PBEsol, with HSE06's band energies predicts that zincblende TeZn (carriers: holes) has a μh (best axis, full matrix elements) of 170 cm²/(V s), a p-type weighted mobility μp(md*/m0)^(3/2) of 100 cm²/(V s), a momentum relaxation time τm for holes of 45 fs, a magnitude of the Seebeck coefficient at a hole concentration of 10¹⁸ cm⁻³ in that model of 420 μV K⁻¹, an acoustic-phonon contribution to the hole resistivity, to the nearest 5% of 10 % and a density of states effective mass m*d of holes from HSE06 bands of 0.71 m₀.

PBEsol, with HSE06's band energies gives half-Heusler IrSbZr (carriers: holes) a μh (best axis, full matrix elements) of 160 cm²/(V s), a p-type weighted mobility μp(md*/m0)^(3/2) of 150 cm²/(V s), a momentum relaxation time τm for holes of 54 fs, a magnitude of the Seebeck coefficient at a hole concentration of 10¹⁸ cm⁻³ in that model of 450 μV K⁻¹, an acoustic-phonon contribution to the hole resistivity, to the nearest 5% of 10 % and a density of states effective mass m*d of holes from HSE06 bands of 0.96 m₀.

PBEsol, with HSE06's band energies gives hexagonal AsB [P6_3mc] (carriers: holes) a μh (best axis, full matrix elements) of 4400 cm²/(V s), a basal-plane hole mobility (tetragonal, trigonal or hexagonal crystal) of 4400 cm²/(V s), a hole mobility μh along the tetragonal, trigonal or hexagonal c axis of 2300 cm²/(V s), a p-type weighted mobility μp(md*/m0)^(3/2) of 830 cm²/(V s), a momentum relaxation time τm for holes of 860 fs and a magnitude of the Seebeck coefficient at a hole concentration of 10¹⁸ cm⁻³ in that model of 310 μV K⁻¹.

PBEsol, with HSE06's band energies gives hexagonal ordered W0.5Mo0.5Se2 [P-6m2] (carriers: holes) a μh (best axis, full matrix elements) of 1600 cm²/(V s), an in-plane hole mobility (basal plane) of 1600 cm²/(V s), a hole mobility μh along the tetragonal, trigonal or hexagonal c axis of 170 cm²/(V s), a p-type weighted mobility μp(md*/m0)^(3/2) of 690 cm²/(V s), a momentum relaxation time τm for holes of 330 fs and a magnitude of the Seebeck coefficient at a hole concentration of 10¹⁸ cm⁻³ in that model of 390 μV K⁻¹.

PBEsol, with HSE06's band energies gives VBO4 [I-4] (carriers: holes) a μh (best axis, full matrix elements) of 7 cm²/(V s), a basal-plane hole mobility (tetragonal, trigonal or hexagonal crystal) of 7 cm²/(V s), a hole mobility μh along the tetragonal, trigonal or hexagonal c axis of 5 cm²/(V s), a p-type weighted mobility μp(md*/m0)^(3/2) of 100 cm²/(V s), a momentum relaxation time τm for holes of 12 fs and a magnitude of the Seebeck coefficient at a hole concentration of 10¹⁸ cm⁻³ in that model of 680 μV K⁻¹.

PBEsol, with HSE06's band energies predicts that rhombohedral GeO3Sn [R-3] (carriers: holes) has a μh (best axis, full matrix elements) of 120 cm²/(V s), a basal-plane hole mobility (tetragonal, trigonal or hexagonal crystal) of 76 cm²/(V s), a hole mobility μh along the tetragonal, trigonal or hexagonal c axis of 120 cm²/(V s), a p-type weighted mobility μp(md*/m0)^(3/2) of 44 cm²/(V s), a momentum relaxation time τm for holes of 29 fs and a magnitude of the Seebeck coefficient at a hole concentration of 10¹⁸ cm⁻³ in that model of 380 μV K⁻¹.

PBEsol, with HSE06's band energies predicts that hexagonal Br2Zr [P6_3/mmc] (carriers: holes) has a μh (best axis, full matrix elements) of 1400 cm²/(V s), an in-plane hole mobility (basal plane) of 1400 cm²/(V s), a hole mobility μh along the tetragonal, trigonal or hexagonal c axis of 240 cm²/(V s), a p-type weighted mobility μp(md*/m0)^(3/2) of 1200 cm²/(V s), a momentum relaxation time τm for holes of 340 fs and a magnitude of the Seebeck coefficient at a hole concentration of 10¹⁸ cm⁻³ in that model of 460 μV K⁻¹.

PBEsol, with HSE06's band energies predicts that orthorhombic ordered Ge0.125Si0.875C [Pmm2] (carriers: holes) (remark: not converged) has a μh (best axis, full matrix elements) of 320 cm²/(V s), a p-type weighted mobility μp(md*/m0)^(3/2) of 470 cm²/(V s), a momentum relaxation time τm for holes of 80 fs and a magnitude of the Seebeck coefficient at a hole concentration of 10¹⁸ cm⁻³ in that model of 560 μV K⁻¹.

PBEsol, with HSE06's band energies predicts that trigonal Be3Se4Zn [P3m1] (carriers: holes) has a μh (best axis, full matrix elements) of 140 cm²/(V s), a basal-plane hole mobility (tetragonal, trigonal or hexagonal crystal) of 140 cm²/(V s), a hole mobility μh along the tetragonal, trigonal or hexagonal c axis of 8 cm²/(V s), a p-type weighted mobility μp(md*/m0)^(3/2) of 69 cm²/(V s), a momentum relaxation time τm for holes of 33 fs and a magnitude of the Seebeck coefficient at a hole concentration of 10¹⁸ cm⁻³ in that model of 410 μV K⁻¹.

PBEsol, with HSE06's band energies gives CdI2-type Se2Sn (carriers: holes) a μh (best axis, full matrix elements) of 56 cm²/(V s), a basal-plane hole mobility (tetragonal, trigonal or hexagonal crystal) of 17 cm²/(V s), a hole mobility μh along the tetragonal, trigonal or hexagonal c axis of 56 cm²/(V s), a p-type weighted mobility μp(md*/m0)^(3/2) of 180 cm²/(V s), a momentum relaxation time τm for holes of 12 fs and a magnitude of the Seebeck coefficient at a hole concentration of 10¹⁸ cm⁻³ in that model of 580 μV K⁻¹.

PBEsol, with HSE06's band energies predicts that trigonal Be4MgSTe4 [P3m1] (carriers: holes) has a μh (best axis, full matrix elements) of 330 cm²/(V s), a basal-plane hole mobility (tetragonal, trigonal or hexagonal crystal) of 330 cm²/(V s), a hole mobility μh along the tetragonal, trigonal or hexagonal c axis of 9 cm²/(V s), a p-type weighted mobility μp(md*/m0)^(3/2) of 100 cm²/(V s), a momentum relaxation time τm for holes of 50 fs and a magnitude of the Seebeck coefficient at a hole concentration of 10¹⁸ cm⁻³ in that model of 370 μV K⁻¹.

PBEsol, with HSE06's band energies predicts that WSeS [P-3m1] (carriers: holes) has a μh (best axis, full matrix elements) of 460 cm²/(V s), an in-plane hole mobility (basal plane) of 460 cm²/(V s), a hole mobility μh along the tetragonal, trigonal or hexagonal c axis of 140 cm²/(V s), a p-type weighted mobility μp(md*/m0)^(3/2) of 200 cm²/(V s), a momentum relaxation time τm for holes of 130 fs and a magnitude of the Seebeck coefficient at a hole concentration of 10¹⁸ cm⁻³ in that model of 380 μV K⁻¹.

PBEsol, with HSE06's band energies predicts that tetragonal ordered Cd0.5Zn0.5Te [P-4m2] (carriers: holes) has a μh (best axis, full matrix elements) of 180 cm²/(V s), a basal-plane hole mobility (tetragonal, trigonal or hexagonal crystal) of 180 cm²/(V s), a hole mobility μh along the tetragonal, trigonal or hexagonal c axis of 120 cm²/(V s), a p-type weighted mobility μp(md*/m0)^(3/2) of 38 cm²/(V s), a momentum relaxation time τm for holes of 45 fs and a magnitude of the Seebeck coefficient at a hole concentration of 10¹⁸ cm⁻³ in that model of 380 μV K⁻¹.

PBEsol, with HSE06's band energies gives tetragonal BeCdS2 [I-42d] (carriers: holes) a μh (best axis, full matrix elements) of 39 cm²/(V s), a basal-plane hole mobility (tetragonal, trigonal or hexagonal crystal) of 34 cm²/(V s), a hole mobility μh along the tetragonal, trigonal or hexagonal c axis of 39 cm²/(V s), a p-type weighted mobility μp(md*/m0)^(3/2) of 33 cm²/(V s), a momentum relaxation time τm for holes of 19 fs and a magnitude of the Seebeck coefficient at a hole concentration of 10¹⁸ cm⁻³ in that model of 480 μV K⁻¹.

PBEsol, with HSE06's band energies predicts that cubic GeS6Si4 [F-43m] (carriers: both) has a μh (best axis, full matrix elements) of 8 cm²/(V s), a p-type weighted mobility μp(md*/m0)^(3/2) of 51 cm²/(V s), a momentum relaxation time τm for holes of 11 fs, a magnitude of the Seebeck coefficient at a hole concentration of 10¹⁸ cm⁻³ in that model of 600 μV K⁻¹, an acoustic-phonon contribution to the hole resistivity, to the nearest 5% of 10 % and a density of states effective mass m*d of holes from HSE06 bands of 3.48 m₀.

PBEsol, with HSE06's band energies gives CuBTe2 [I-42d] (carriers: holes) a μh (best axis, full matrix elements) of 4000 cm²/(V s), a basal-plane hole mobility (tetragonal, trigonal or hexagonal crystal) of 2600 cm²/(V s), a hole mobility μh along the tetragonal, trigonal or hexagonal c axis of 4000 cm²/(V s), a p-type weighted mobility μp(md*/m0)^(3/2) of 710 cm²/(V s), a momentum relaxation time τm for holes of 590 fs and a magnitude of the Seebeck coefficient at a hole concentration of 10¹⁸ cm⁻³ in that model of 290 μV K⁻¹.

PBEsol, with HSE06's band energies predicts that cubic CoSiV [F-43m] (carriers: holes) has a μh (best axis, full matrix elements) of 58 cm²/(V s), a p-type weighted mobility μp(md*/m0)^(3/2) of 520 cm²/(V s), a momentum relaxation time τm for holes of 46 fs, a magnitude of the Seebeck coefficient at a hole concentration of 10¹⁸ cm⁻³ in that model of 650 μV K⁻¹, an acoustic-phonon contribution to the hole resistivity, to the nearest 5% of 20 % and a density of states effective mass m*d of holes from HSE06 bands of 4.31 m₀.

PBEsol, with HSE06's band energies gives tetragonal Cu2HfTe4Zn [P-42m] (carriers: holes) a μh (best axis, full matrix elements) of 350 cm²/(V s), a basal-plane hole mobility (tetragonal, trigonal or hexagonal crystal) of 350 cm²/(V s), a hole mobility μh along the tetragonal, trigonal or hexagonal c axis of 96 cm²/(V s), a p-type weighted mobility μp(md*/m0)^(3/2) of 110 cm²/(V s), a momentum relaxation time τm for holes of 77 fs and a magnitude of the Seebeck coefficient at a hole concentration of 10¹⁸ cm⁻³ in that model of 380 μV K⁻¹.

PBEsol, with HSE06's band energies predicts that K2Ge2O3 [I213] (carriers: both) has a μh (best axis, full matrix elements) of 160 cm²/(V s), a p-type weighted mobility μp(md*/m0)^(3/2) of 30 cm²/(V s), a momentum relaxation time τm for holes of 31 fs, a magnitude of the Seebeck coefficient at a hole concentration of 10¹⁸ cm⁻³ in that model of 310 μV K⁻¹, an acoustic-phonon contribution to the hole resistivity, to the nearest 5% of 0.00 % and a density of states effective mass m*d of holes from HSE06 bands of 0.33 m₀.

PBEsol, with HSE06's band energies predicts that WMoS4 [P-6m2] (carriers: holes) has a μh (best axis, full matrix elements) of 670 cm²/(V s), an in-plane hole mobility (basal plane) of 670 cm²/(V s), a hole mobility μh along the tetragonal, trigonal or hexagonal c axis of 310 cm²/(V s), a p-type weighted mobility μp(md*/m0)^(3/2) of 260 cm²/(V s), a momentum relaxation time τm for holes of 190 fs and a magnitude of the Seebeck coefficient at a hole concentration of 10¹⁸ cm⁻³ in that model of 380 μV K⁻¹.

PBEsol, with HSE06's band energies predicts that hexagonal OSrTeZn [P6_3mc] (carriers: holes) has a μh (best axis, full matrix elements) of 83 cm²/(V s), a basal-plane hole mobility (tetragonal, trigonal or hexagonal crystal) of 83 cm²/(V s), a hole mobility μh along the tetragonal, trigonal or hexagonal c axis of 6 cm²/(V s), a p-type weighted mobility μp(md*/m0)^(3/2) of 26 cm²/(V s), a momentum relaxation time τm for holes of 11 fs and a magnitude of the Seebeck coefficient at a hole concentration of 10¹⁸ cm⁻³ in that model of 400 μV K⁻¹.

PBEsol, with HSE06's band energies predicts that Cs2NaPt3RhTe6 [R-3m] (carriers: holes) (remark: not converged) has a μh (best axis, full matrix elements) of 110 cm²/(V s), a basal-plane hole mobility (tetragonal, trigonal or hexagonal crystal) of 110 cm²/(V s), a hole mobility μh along the tetragonal, trigonal or hexagonal c axis of 45 cm²/(V s), a p-type weighted mobility μp(md*/m0)^(3/2) of 200 cm²/(V s) and a momentum relaxation time τm for holes of 30 fs.

PBEsol, with HSE06's band energies predicts that ZrPtSn [F-43m] (carriers: holes) has a μh (best axis, full matrix elements) of 140 cm²/(V s), a p-type weighted mobility μp(md*/m0)^(3/2) of 230 cm²/(V s), a momentum relaxation time τm for holes of 66 fs, a magnitude of the Seebeck coefficient at a hole concentration of 10¹⁸ cm⁻³ in that model of 500 μV K⁻¹, an acoustic-phonon contribution to the hole resistivity, to the nearest 5% of 15 % and a density of states effective mass m*d of holes from HSE06 bands of 1.38 m₀.

PBEsol, with HSE06's band energies predicts that orthorhombic Al3LiSb2Sn [Imm2] (carriers: holes) has a μh (best axis, full matrix elements) of 700 cm²/(V s), a p-type weighted mobility μp(md*/m0)^(3/2) of 190 cm²/(V s), a momentum relaxation time τm for holes of 130 fs, a magnitude of the Seebeck coefficient at a hole concentration of 10¹⁸ cm⁻³ in that model of 360 μV K⁻¹, an acoustic-phonon contribution to the hole resistivity, to the nearest 5% of 20 % and a density of states effective mass m*d of holes from HSE06 bands of 0.43 m₀.